Crystal & Symmetry & Case & Functional & Remark & Formation energy [eV] \\
\hline
Pd2 Se1 Te3 & P2$_{1}$ & neutral Te$_{\mathrm{i}}$, 24-atom cell, μ$_{i}$ = μ$_{i}$(pure element) & rev-vdW-DF2 & doubtful: it includes the strain energy of another functional's geometry & 2.7 \\
Pd5 Pt1 Y2 & Pbam & neutral Pt$_{\mathrm{Y}}$, 32-atom cell, μ$_{i}$ = μ$_{i}$(pure element) & SevenNet-0 (machine-learned potential) & - & 3.4 \\